First-principles data

Calculations on SrZrV<sub>2</sub>O<sub>8</sub> [No. 164] with r2SCAN meta-GGA yield a CBM effective mass of 1.17 m_e.

Calculations on BaPdSn3 [Fmm2] with DFT (PBEsol) yield a D(E) averaged from about 0.4 eV below to about 0.4 eV above E<sub>F</sub> of 0.386 states/eV per atom.

Calculations on BaCaSe2 [P63/mmc] with DFT (PBEsol) yield an enthalpy of formation of -2.01 eV atom⁻¹.

With DFT (PBEsol), we obtain for Zr<sub>2</sub>NbIr [No. 40] (remark: without LO-TO splitting) an ω<sub>max</sub>(Γ) of 272 1/cm.